Computed values

According to rev-vdW-DF2, an adatom of H on free-standing monolayer 1T-PtS2 (remark: not checked against measurements) has a formation energy of the neutral defect relative to gas-phase H2 of 0.83 eV.